HISS+SOC gives LaScNi2Ga2 (P-3m1) a density of states within about 0.2 eV of the Fermi energy of 0.557 states/eV per atom.